{"compound": "trigonal Al₆P₈YZn₂", "space_group": "P3m1", "method": "r²SCAN", "total magnetic moment per atom [Bohr magnetons per atom]": 0.00}
{"compound": "monoclinic O₄PSb", "space_group": "P2₁/m", "method": "HSE", "high-frequency relative permittivity": 3.13, "lowest zone-center optical phonon frequency [cm^-1]": 59, "maximum zone-center phonon frequency with LO-TO splitting [cm^-1]": 1209}
{"compound": "Ta2N3", "space_group": "C2/m", "method": "r²SCAN", "volume per atom [Å3/atom]": 12.0}
{"compound": "cubic Cs₂F₆InTl", "space_group": "Fm3̄m", "method": "HSE", "high-frequency relative permittivity": 2.39, "lowest zone-center optical phonon frequency [cm^-1]": -53, "maximum zone-center phonon frequency with LO-TO splitting [cm^-1]": 491}
{"compound": "rhombohedral Lu₂S₂Te", "space_group": "R3̄m", "method": "r²SCAN", "total magnetic moment per atom [Bohr magnetons per atom]": 0.00}
{"compound": "inverse spinel In₂MgO₄", "space_group": "Imma", "method": "r²SCAN", "formation energy per atom [eV per atom]": -2.14}
{"compound": "hexagonal Ba₃Se₇SiTi", "space_group": "P6₃", "system": "temperature: 300", "method": "Boltzmann equation in PET-MAD, on a structure that the potential relaxed and DFT didn't", "Tr(κL)/3 at room temperature (BTE, ML interatomic potential) [W/mK]": 0.57, "phonon thermal conductivity in the direction of highest conductivity at room temperature from Boltzmann transport calculations with an ML potential [W/mK]": 0.88, "MLIP-BTE phonon thermal conductivity at room temperature, minimised over all directions [W/mK]": 0.41, "max/min LTC anisotropy at room temperature (MLIP-BTE)": 2.11, "Tr(κL)/3 of the isotope-pure crystal at room temperature from the phonon Boltzmann equation with an ML interatomic potential [W/mK]": 0.59, "mean frequency-normalised phonon linewidth at room temperature from MLIP-based Boltzmann transport [%]": 5.0}
{"compound": "tetragonal AsCaPd", "space_group": "I4₁md", "method": "GGA-PBEsol", "mass density [g/cc]": 5.87, "electronic density of states at the Fermi level N(EF) [per eV per atom]": 0.33}
{"compound": "triclinic GeHPO₃·H₂O", "space_group": "P1", "method": "r²SCAN", "total magnetic moment per atom [Bohr magnetons per atom]": 0.00}
{"compound": "NaCl-type LaN", "method": "r²SCAN", "mass density [g/cc]": 6.80, "atomisation energy per atom [eV per atom]": 5.88, "observed": "density 6.73 g/cm³, cohesive energy 1205 kJ/mol (heats of formation)"}
{"compound": "tetragonal Ba₃Cu₂F₄S₂", "space_group": "I4/mmm", "method": "optB86b-vdW", "formation energy per atom [eV per atom]": -2.68}
{"compound": "trigonal AgB₂Li", "space_group": "P3m1", "method": "r²SCAN", "volume per atom [Å3/atom]": 11.7}